Computed values

[r2SCAN] Ag₃Au₂Zn [Cmmm] (remark: metallic, and in good metals electrons carry most of the heat): bulk-to-shear modulus ratio = 4.46, longitudinal wave velocity = 3.48 km/s, shear-wave speed cs = 1.44 km/s, mean acoustic wave velocity = 1.63 km/s, characteristic Debye temperature Θ = 190 K, κph,min = 0.54 W m⁻¹ K⁻¹
[r2SCAN] CrPS [P213]: convex hull distance ΔE_hull = 76 meV per atom, cohesive energy of the solid = 3.94 eV/atom, density = 3.89 g/cm^3
[r2SCAN] V7Al [Cmmm]: total magnetic moment per atom = 0.1 μ_B/atom
[r2SCAN] Mg₅Pd₆Au [Immm]: bulk modulus B0 = 116 GPa
[r2SCAN] Hf₂Ga₂Al [C2/m]: nearest-neighbour Ga–Al distance = 2.47 angstrom, shortest Ga–Ga distance = 2.47 angstrom, nearest-neighbour Hf–Ga distance = 2.79 angstrom
[r2SCAN] V₁₄MoAl [Cmmm]: 3d-projected local density of states at the Fermi level per eV per vanadium atom = 0.95, 4d-projected local density of states at the Fermi level per eV per molybdenum atom = 0.39, 3p-projected local density of states at the Fermi level per eV per aluminum atom = 0.26
[r2SCAN] Sc₂PtZn₃ [Fmmm]: optical reflectivity R at 450 nm = 47 %, optical reflectivity R at 550 nm = 50 %, optical reflectivity R at 633 nm = 60 %, optical reflectivity R at 650 nm = 61 %
[r2SCAN+U] CaFeTeO6 [P-31c]: enthalpy of formation = -1.8 eV/atom
[r2SCAN+rVV10] Nb₂Br₈Cl [P1̄]: average volume per atom = 33 Å^3/atom
[r2SCAN] La₂Co₃RuP₄ [P4̄m2]: total magnetic moment per atom = 0.0 μ_B/atom
[r2SCAN] Dy3NS3 [Pnma]: valence-band separation Ev1 − Ev2 = 0.00 eV
[r2SCAN] Np2PuScP4 [P2/m]: Np spin moment magnitude (with SOC) = 3.26 μ_B, Pu spin moment magnitude (with SOC) = 4.35 μ_B, total spin magnetization with SOC = 4.82 μB per formula unit